crystal, space group, case, method, remark, Si 2p E_B(defective) − E_B(pristine) in the initial-state picture for an atom 2.1 Å from the defect centre [eV], "initial-state Si 2p core-level binding-energy shift relative to the perfect crystal (single atom 2.3 Å from the defect center, lower value of the 2 inequivalent sites at that distance) [eV]", "initial-state chemical shift of the silicon 2p binding energy, referenced to the perfect lattice, for the atom with the higher value of 2 distinct kinds lying 2.3 Å from the centre of the defect [eV]", Si 2p E_B(defective) − E_B(pristine) in the initial-state picture for an atom 2.5 Å from the defect centre [eV], Si 2p E_B(defective) − E_B(pristine) in the initial-state picture for an atom 2.6 Å from the defect centre [eV], Si 2p E_B(defective) − E_B(pristine) in the initial-state picture for an atom 2.8 Å from the defect centre [eV]
4H-SiC, P63mc, "interstitial Pt, 4H polytype, charge 0", r2SCAN, such values missed their lab check; the frozen core may make Si's shifts 10 to 20% too large, 0.10, 0.05, 0.46, -0.13, 0.14, -0.01